Computed values

| formula | space group | case | functional | remark | result |
|---|---|---|---|---|---|
| amorphous Ga-Zn oxide (Ga:Zn = 1:1) | - | Zn atom (bonded to 4 O; 2.72 Å from the defect) at interstitial H (charge -1; as a hydroxyl; nearest metals Zn at 2.6 Å, Ga at 2.6 Å, Zn at 2.7 Å, Zn at 2.8 Å and Ga at 2.9 Å) | r2SCAN | such values missed their lab check; a learned potential made the glass; metals trap two of the electrons; the sign means little, as η is near 1 | C_Q (e²qQ/h) of ⁶⁷Zn 21.4 MHz; quadrupolar asymmetry parameter ηQ 0.93 |
| O vacancy complexed with added fluorine near the interface of a GeO2 film with its Ge(001) substrate | - | at a depth of 0.4 Å in amorphous GeO2 from interface 1 | r2SCAN | one site in one model; not checked against measurements | Eb,F (positive if bound) w.r.t. interstitial F 4.5 Å into amorphous GeO2 at EF = EV(Ge) 1.32 eV; binding energy of F relative to an interstitial F 4.5 Å into the amorphous GeO2, EF at midgap of Ge (positive = bound) 1.06 eV; F binding energy (positive if bound) relative to interstitial F 4.5 Å into amorphous GeO2, Fermi level at the CBM of Ge 0.82 eV |
| unfunctionalized RuO2(110) | - | ordered monolayer of the sulfonic acid C4H10O3S (R-SO3H → RSO3* + H*, R = butyl, H* on a surface anion), 2-molecule cell, 5.1 molecules/nm² | r²SCAN+rVV10 on rev-vdW-DF2 geometries | this kind of calculation missed its lab check; r2SCAN+rVV10's magnetism here may be an artefact; such changes were mostly too negative; not every molecule is bonded to the surface; without spin, though the layer may be magnetic | work function change upon coating 0.54 eV |
| trimethylsilylated α-cristobalite SiO2(101) with 2.4 OSiMe3 and 2.4 OH per nm² | - | etch step (*O)Si(CH3)3 + HF(g) + HF(g) → (*O)SiF(CH3)2 + CH4(g) + HF(g) (HF replacing CH3, with a second HF as the proton's relay), 1.63 nm² supercell | ωB97M-V//r²SCAN+rVV10 | r2SCAN+rVV10 missed its lab check on barriers; a higher saddle may lie on the way | intrinsic barrier from the adsorbed state 2.02 eV; transition-state energy relative to the separated reactants 0.71 eV; energy barrier of the back reaction from the adsorbed products 2.88 eV; overall barrier including desorption (largest rise from any state to a later one) 2.02 eV |
| vanadium at the coincidence-lattice interface of molybdenum (110) with the (0001) face of β-phase Si3N4 | - | substituting for Mo 1.2 Å from the interface plane, one solute atom per 1.05 nm², matched at 15:2 surface cells, rotated by 19.5°, Si3N4 strained by 3.6% and 1.5% | r2SCAN | not checked against measurements; an idealized interface, with no sites tried inside the Si3N4 | segregation energy ΔE_seg from a bulk Mo substitutional site (negative if bound) -0.05 eV |
| theta-alumina | C2/m, #12 | (N_O + Mg_Al) complex, charge +1, spin 1/2, on the O site with 3 Al at a mean 1.83 Å and the Al site with 6 O at a mean 1.93 Å, about C1 symmetry, nucleus: Al with 3 O at 1.72 to 1.76 Å and 1 N at 1.91 Å, 1.91 Å from the atom with the most spin | HSE06 | the isotropic part lacks core polarization | principal ²⁷Al hyperfine coupling of smallest magnitude -21.9 MHz; intermediate-magnitude principal value of the ²⁷Al hyperfine tensor -25.8 MHz; largest-magnitude principal component of A(²⁷Al) -26.3 MHz |
| SiO2-covered Si(110) | - | O atom (bonded to 2 Si at 1.61 to 1.63 Å with an angle of 160°; 3.5 Å from the defect's centre; 2.8 Å into the amorphous SiO2 from the interface) at a Si dangling bond (backed by two O and one Si) with added SH (charge 0; 2.1 Å into the amorphous SiO2 from the interface) in a stack | HSE06 ΔSCF | atoms' shifts narrowly missed their lab check; one small model of the interface | oxygen 1s binding energy minus its average over the interior of the amorphous SiO2 lacking the defect -0.05 eV |
| anatase TiO2(001) hydroxylated to 4.7 terminal OH groups/nm² | - | surface Ti atom (bonded to 5 O, and to O of the adsorbate; 1.5 Å below the adsorbate-free surface's top heavy atom) beside the adsorbed product of the step O-H* + MoO2Cl2 → O-MoO2Cl* + HCl, surface coverage 0.78 nm⁻² | HSE06 ΔSCF on r²SCAN+rVV10 geometries | its lab check passed, but had no case like this; the real surface's full reconstruction is left out; the product may have lower forms; less sure for a transition metal in a compound | XPS chemical shift of Ti 2p3/2 from the substrate component -0.04 eV |